Formula  System  Functional  Remark  Vertical PL energy, valence band hole captured by the defect at q = -3 [eV]
m-HfO2  Hf-site Ti paired with H at an interstitial site, spin-polarized, total moment 1 μB at charge state -2 and 2 μB at charge state -3  HISS  the pair isn't bound at some charges; the host also self-traps holes; such values missed their lab check  4.95